{"compound": "Ga dangling bond (back-bonds to two As and one O) near Al2O3 on In0.5Ga0.5As(001) with a cation-terminated surface", "system": "0.5 Å into the In0.5Ga0.5As from interface 2, the lower cation-terminated (001) face of In0.5Ga0.5As against Al2O3, total charge 0, reaction: among the atoms of Ga• + HF, a step that breaks In-As, In-F, Al-O and O-H and forms Ga-F, In-H and Al-F", "method": "r2SCAN meta-GGA", "remark": "one path at one site in one model; a more direct path may be much lower; not checked against measurements", "energy of the transition state relative to the neutral dangling bond alone and HF in the gas [eV]": 0.08}
{"compound": "Si(110) surface covered with SiO2", "system": "Si dangling bond (backed by three Si, a centre of the Pb family) near the interface, 0.7 Å into the Si from interface 2, total charge 0, reaction: Si• + HF → Si-F + H", "method": "r2SCAN meta-GGA", "remark": "one path at one site in one model; the released atom ends up bonded, not free; an end point may not be fully relaxed; more than one step, with one saddle converged; not checked against measurements", "energy of the transition state relative to the neutral dangling bond alone and HF in the gas [eV]": 0.95}
{"compound": "Si dangling bond (three Si back bonds) near the interface of HfO2/SiO2/Si(001)", "system": "0.6 Å into the Si from interface 4, the lower (001) face of Si against SiO2, total charge 0, reaction: Si• + HF → Si-F + H", "method": "r2SCAN+rVV10", "remark": "one path at one site in one model; the released atom ends up bonded, not free; not checked against measurements", "energy of the transition state relative to the neutral dangling bond alone and HF in the gas [eV]": 0.95, "energy of the final state relative to the neutral dangling bond alone and HF in the gas [eV]": -0.41, "reaction energy from separated reactants to separated products [eV]": 0.42}